Calculations on GaAs doped to 10^16.6 cm⁻³ with zinc, grown at 600 °C in 10^−1 bar of hydrogen with the anion chemical potential a fraction 0.5 of the way from the anion-poor to the anion-rich limit, and subsequently annealed at 450 °C with HSE (33% exact exchange) with PBEsol spin-orbit shift yield an acceptor level of 0.0236 eV.
With r²SCAN, we obtain for DyPdSi (Pnma, No. 62) a volume of 18.6 Å³ per atom.
Calculations on Al2Ba2CaGe2 (Immm, No. 71) with GGA-PBE yield a volume of 29.9 Å³ per atom.
Calculations on HfO2: polar orthorhombic HfO2 with 1 N added and 3 O removed, in charge state −1, structure 8e328f with PBEsol yield an energy from the start of -0.26 eV.